DFT results

At the r²SCAN level, SrB5O7F3 (Cmc2_1) (at T = 600 K) shows a percentage share of four-phonon interactions in the scattering of heat-conducting phonons of 13 and an off-diagonal contribution to lattice thermal conductivity in percent of 38.
According to r²SCAN, Ti6Fe5Ir (Cmmm) has an iridium electric field gradient (Vzz) of 1.55 ×10²¹ V/m², an asymmetry parameter of the electric field gradient at Ir of 0.80, a magnitude of e²qQ/h at the Ir site of 30.5 MHz and a highest ν_NQR(Ir) of 16.8 MHz.
At the r²SCAN level, the neutral Ga vacancy in Sc-Pd-Pt-Ga compound ScPdPtGa (F-43m) (Ga-rich regime) (remark: ends as Pd on Ga's site beside a vacancy of Pd) shows a change in total magnetic moment of 0.0 μB.
According to r2SCAN with HSE06 band edges, Hf at the Li position in ferroelectric LiNbO3 (R3c) (Δμ at the growth limit of lowest defect ΔHf) (remark: further charges may be stable) has a formation energy at the VBM for charge state +3 of -11.00 eV.
At the r2SCAN + spin-orbit coupling level, the Hf-Mn-Pt compound Hf3MnPt12 (P4/mmm) shows a magnetocrystalline anisotropy constant of -0.24 MJ/m³ and a magneto-crystalline anisotropy energy E_MCA of -0.38 meV per magnetic atom.
According to r2SCAN + spin-orbit coupling, conduction-band electrons in Cu2TiS3 (copper titanium sulfide) (C2/m) (remark: The undoped crystal's own electrons and holes change the coefficient by 10 μV/K or more up to 10¹⁹ per cm³ at 600 K and up to 10²⁰ at 900 K, and the second set's often at heavier doping and lower temperature too. Those values, of which some even have their sign reversed, hang on the gap, and on giving electrons and holes the same relaxation time. r2SCAN usually makes a gap too narrow) has a thermoelectric power (TEP) at 600 K with doping of 1e+18 per cubic centimetre of -12 μV/K.
At the r2SCAN+rVV10 level, K4Pu3TiS8 (potassium plutonium titanium sulfide) (R-3m) shows a formation energy from the elements of -1.9 eV per atom.
At the r²SCAN level, the Ta-Ni-Rh-Ir compound TaNiRhIr (Pmmm) shows a magnitude of e²qQ/h at the Ir site of 240 MHz and a highest ν_NQR(Ir) of 123 MHz.